intermetallic IrAl (space group Pm$\bar{3}$m), Cr diffusion by exchange with a vacancy, on Ir's site, paired with a vacancy of Ir
functional: r²SCAN
Q$_{B}$(Cr, TS) from Bader charge analysis: 0.37 e
magnetic moment of Cr at the transition state: 2.88 Bohr magnetons
transition-state relaxation volume: 3.7 Å3
d$_{min}$(Cr-Al) at the TS: 2.62 Å
d$_{min}$(Cr-Ir) at the TS: 2.90 Å

Ti substituting for W at the coincidence interface of tetragonal WSi2(110) with Ti-terminated TiN(111), one solute atom per 0.71 nm², matched at 4:9 surface cells, rotated by 0.2°, TiN strained by 1.2% and 0.4%
functional: GGA-PBEsol
remark: not checked against measurements; an idealized interface, with no sites tried inside the TiN
lowest segregation energy, referenced to a substitutional site in bulk WSi$_{2}$ (negative values favour segregation): -0.01 eV